First-principles data

With DFT-LDA, we obtain for MnIr2 (space group C2/m) (remark: not the ground state; doubtful) a heat of formation of -0.15 eV/atom.
Calculations on double perovskite strontium aluminum niobate with GGA-PBEsol yield a Hill shear modulus of 113.0 GPa, an E$_{VRH}$ of 280.4 GPa, a c$_{11}$ of 317.9 GPa, a c$_{12}$ of 112.0 GPa and a c$_{44}$ of 120.2 GPa.
With SevenNet-0 (machine-learned potential), we obtain for Cu2 Ga3 Ni1 Sc2 Zr1 (space group Cm) a heat of formation of -0.56 eV/atom.
Calculations on Fe1 Mn4 Pt4 (space group I4/mmm) with PET-OMat-S (machine-learned potential) yield a c$_{44}$ of 162.4 GPa, a VRH Poisson's ratio of 0.277, a longitudinal wave velocity of the polycrystalline aggregate of 4.825 km s⁻¹, a polycrystalline shear wave velocity of 2.679 km s⁻¹ and a Debye temperature (elastic) of 378.5 K.
With MACE-MPA-0+D3(BJ) (machine-learned potential), we obtain for Ca1 O8 P2 Si1 (space group C2/c) (remark: without LO-TO splitting) a highest phonon wavenumber at q = 0 (without LO–TO splitting) of 1180 cm⁻¹.
With r2SCAN+D3(BJ), we obtain for C12H8AuN5O3 (space group C2) (+1.5% biaxial strain in the (001) plane, other dimensions held) (remark: doubtful) a directional harmonic mean hole mass ⟨1/m$_h$*⟩⁻¹ of 2.510 m_0.
Calculations on Ca1 Ni1 Si2 (space group P6$_3$/mmc) with HSE yield a calculated E$_{gap}$ of 0.00 eV.
Calculations on C2 Ta1 V2 (space group Immm) with DFT-LDA yield a density of electronic states g(E) within roughly 0.2 eV on either side of the Fermi level of 0.492 states/eV per atom.
Calculations on Co10 Cu2 Mo1 W3 (space group P4/mmm) (under 2.5 GPa) with GGA-PBEsol (remark: doubtful: a reported test of magnetic order or of stability may not show what is said of it) yield a largest local magnetic moment (spin contribution) of 0.603 μ_B.
With GGA-PBEsol, we obtain for Au3 Se4 Ta1 (space group Ima2) a density of electronic states g(E) within roughly 0.4 eV on either side of the Fermi level of 0.381 states/eV per atom and an energy difference ΔE with respect to the P$\bar{4}$3m ordered configuration of 148.9 meV atom⁻¹.
Calculations on PdIr3Ge2 (space group P-6m2) with PET-OMat-S (machine-learned potential) yield an average volume per atom of 14.8 Å3/atom.
Calculations on B4 Co1 Fe1 Ni2 (space group Pm) (uniaxial [100] strain of -3%) with MACE-MPA-0 (machine-learned potential) yield an E(ε) − E(0) of 8.523 meV atom⁻¹ and a uniaxial stress σ (positive in tension) of -11.93 GPa.